Calculated properties

## SiMe3Cl adsorbed on bare Ge(111), with adatoms and rest atoms (2×2), undissociated, 0.60 molecules/nm²
r2SCAN+rVV10 results
adsorption-induced deformation energy of the surface: 0.00 eV
adsorbate contribution to the deformation energy: 0.00 eV
interaction energy (E_int) of the distorted fragments, adsorbate and surface: -0.45 eV
nonlocal dispersion contribution to the adsorption energy: -0.31 eV

## SiMe2(NMe2)2 adsorbed on bare InP(110), undissociated, 0.68 molecules/nm²
r2SCAN+rVV10 results
adsorption-induced deformation energy of the surface: 0.26 eV
adsorbate contribution to the deformation energy: 0.30 eV
interaction energy (E_int) of the distorted fragments, adsorbate and surface: -1.78 eV
nonlocal dispersion contribution to the adsorption energy: -0.53 eV

## CO on hydroxylated MgO(111) bearing 13.1 bridging OH groups per nm², undissociated, 1.09 molecules/nm²
r2SCAN+rVV10 results
adsorption-induced deformation energy of the surface: 0.01 eV
adsorbate contribution to the deformation energy: 0.00 eV
interaction energy (E_int) of the distorted fragments, adsorbate and surface: -0.14 eV
nonlocal dispersion contribution to the adsorption energy: -0.08 eV
change in zero-point energy upon adsorption: 0.02 eV
harmonic wavenumber of the highest-frequency adsorbate mode: 2183 1/cm

## C2H6 on Si(111) terminated by one Cl atom per surface Si atom, undissociated, 0.87 molecules/nm²
r2SCAN+rVV10 results
adsorption-induced deformation energy of the surface: 0.00 eV
adsorbate contribution to the deformation energy: 0.00 eV
interaction energy (E_int) of the distorted fragments, adsorbate and surface: -0.16 eV
nonlocal dispersion contribution to the adsorption energy: -0.12 eV

## HCOOH on unpassivated, bare Ti(0001), undissociated, 0.84 molecules/nm²
r2SCAN+rVV10 results
remark: the slab's magnetism is unchecked; the slab's magnetism is probably much exaggerated; at best metastable, as a reacted form is lower in r2SCAN+rVV10
adsorption-induced deformation energy of the surface: 0.21 eV
adsorbate contribution to the deformation energy: 3.51 eV
interaction energy (E_int) of the distorted fragments, adsorbate and surface: -6.65 eV
nonlocal dispersion contribution to the adsorption energy: -0.28 eV
change in zero-point energy upon adsorption: -0.02 eV
harmonic wavenumber of the highest-frequency adsorbate mode: 3663 1/cm

## GaMe3 adsorbed on TiN(111), with a full layer of F in the places of the next N, undissociated, 1.08 molecules/nm²
r2SCAN+rVV10 results
remark: an idealized termination
adsorption-induced deformation energy of the surface: 0.02 eV
adsorbate contribution to the deformation energy: 0.02 eV
interaction energy (E_int) of the distorted fragments, adsorbate and surface: -0.52 eV
nonlocal dispersion contribution to the adsorption energy: -0.34 eV

## C2H4 adsorbed on low-cristobalite SiO2(101) with a surface F density of 4.9 nm⁻², undissociated, 0.61 molecules/nm²
r2SCAN+rVV10 results
adsorption-induced deformation energy of the surface: 0.01 eV
adsorbate contribution to the deformation energy: 0.00 eV
interaction energy (E_int) of the distorted fragments, adsorbate and surface: -0.27 eV
nonlocal dispersion contribution to the adsorption energy: -0.14 eV
change in zero-point energy upon adsorption: 0.03 eV
harmonic wavenumber of the highest-frequency adsorbate mode: 3222 1/cm

## MoF6 on fluorinated bixbyite Y2O3(111) (3.1 bridging F/nm²), undissociated, 0.52 molecules/nm²
r2SCAN+rVV10 results
remark: partly dissociated, with a bond stretched by over 18%; a bond of the surface opens
adsorption-induced deformation energy of the surface: 3.35 eV
adsorbate contribution to the deformation energy: 3.97 eV
interaction energy (E_int) of the distorted fragments, adsorbate and surface: -10.39 eV
nonlocal dispersion contribution to the adsorption energy: -0.43 eV

## Si2Cl6 adsorbed on bare Al(111), coverage 0.91 per nm², intact
r2SCAN+rVV10 results
remark: partly dissociated, with a bond stretched by over 18%; at best metastable, as a reacted form is lower in r2SCAN+rVV10
adsorption-induced deformation energy of the surface: 0.17 eV
adsorbate contribution to the deformation energy: 4.10 eV
interaction energy (E_int) of the distorted fragments, adsorbate and surface: -5.36 eV
nonlocal dispersion contribution to the adsorption energy: -0.55 eV

## Ti(NMe2)4 adsorbed on a free monolayer of WS2, undissociated, 0.72 molecules/nm²
r2SCAN+rVV10 results
adsorption-induced deformation energy of the surface: 0.00 eV
adsorbate contribution to the deformation energy: 0.04 eV
interaction energy (E_int) of the distorted fragments, adsorbate and surface: -0.71 eV
nonlocal dispersion contribution to the adsorption energy: -0.57 eV

## CH4 on fluorine-treated hexagonal La2O3(0001), F density 15.0 nm⁻², undissociated, 0.83 molecules/nm²
r2SCAN+rVV10 results
remark: one of several forms of this termination; the surface is metastable, as it has a lower form
adsorption-induced deformation energy of the surface: 0.02 eV
adsorbate contribution to the deformation energy: 0.01 eV
interaction energy (E_int) of the distorted fragments, adsorbate and surface: -0.26 eV
nonlocal dispersion contribution to the adsorption energy: -0.10 eV
change in zero-point energy upon adsorption: 0.04 eV
harmonic wavenumber of the highest-frequency adsorbate mode: 3148 1/cm

## RuCp2 adsorbed on AlN(0001), with three F for every four top Al atoms, coverage 1.00 per nm², intact
r2SCAN+rVV10 results
remark: the slab has an unscreened polarization field; a bond of the surface opens
adsorption-induced deformation energy of the surface: 1.89 eV
adsorbate contribution to the deformation energy: 0.16 eV
interaction energy (E_int) of the distorted fragments, adsorbate and surface: -3.98 eV
nonlocal dispersion contribution to the adsorption energy: -0.60 eV

## pyridine adsorbed on bare rutile GeO2(110), undissociated, 0.93 molecules/nm²
r2SCAN+rVV10 results
adsorption-induced deformation energy of the surface: 0.66 eV
adsorbate contribution to the deformation energy: 0.04 eV
interaction energy (E_int) of the distorted fragments, adsorbate and surface: -2.68 eV
nonlocal dispersion contribution to the adsorption energy: -0.40 eV

## SiH2Cl2 on unpassivated, bare Re(0001), undissociated, 0.95 molecules/nm²
r2SCAN+rVV10 results
remark: partly dissociated, with a bond stretched by over 18%; at best metastable, as a reacted form is lower in r2SCAN+rVV10
adsorption-induced deformation energy of the surface: 0.18 eV
adsorbate contribution to the deformation energy: 2.26 eV
interaction energy (E_int) of the distorted fragments, adsorbate and surface: -5.45 eV
nonlocal dispersion contribution to the adsorption energy: -0.49 eV
change in zero-point energy upon adsorption: -0.05 eV
harmonic wavenumber of the highest-frequency adsorbate mode: 1703 1/cm

## SiH2(NEt2)2 adsorbed on bare In0.5Ga0.5As(110), coverage 0.51 per nm², intact
r2SCAN+rVV10 results
remark: the alloy is an ordered stand-in
adsorption-induced deformation energy of the surface: 0.25 eV
adsorbate contribution to the deformation energy: 0.33 eV
interaction energy (E_int) of the distorted fragments, adsorbate and surface: -1.73 eV
nonlocal dispersion contribution to the adsorption energy: -0.62 eV

## XeF2 on hydroxylated w-ZnO(0001) with 5.6 bridge-bonded OH per nm², undissociated, 0.92 molecules/nm²
r2SCAN+rVV10 results
remark: the slab has an unscreened polarization field; at best metastable, as a reacted form is lower in r2SCAN+rVV10
adsorption-induced deformation energy of the surface: 0.04 eV
adsorbate contribution to the deformation energy: 0.02 eV
interaction energy (E_int) of the distorted fragments, adsorbate and surface: -0.56 eV
nonlocal dispersion contribution to the adsorption energy: -0.21 eV
change in zero-point energy upon adsorption: 0.01 eV
harmonic wavenumber of the highest-frequency adsorbate mode: 517 1/cm